First-principles data

Formula, System, Method, Remark, Step-induced dipole moment μ per edge repeat (μ > 0 lowers the work function) [D]
CoSi2, "A-type step on the (111) surface, C1 (fluorite) structure, non-reconstructed stepped (113) surface, whole Si-Co-Si sandwich outermost, stoichiometric one-layer steps between 5.4 Å terraces, energetically second most favourable edge in PBEsol halfway between the chemical potential limits, edge coordination down to 5 at Si", RPBE on rescaled PBEsol geometries, such dipoles came out smaller than the few measured ones, 0.139